Calculated properties

rutile TiO2, Ru_Ti center, charge -1, spin 1/2, about D2h symmetry, nucleus: Ru with 6 O at 2.00 to 2.05 Å, part of the defect and with the most spin | hybrid DFT (HSE06) (remark: transition-metal guests' couplings missed their lab check; the orbital term is left out, and may be large) | principal ¹⁰¹Ru hyperfine coupling constant of smallest magnitude: 40.0 MHz | intermediate-magnitude principal value of the ¹⁰¹Ru hyperfine tensor: 42.8 MHz | ¹⁰¹Ru A-tensor eigenvalue with the largest absolute value: 142 MHz | core-polarisation contribution to A_iso(Ru-101): 21.8 MHz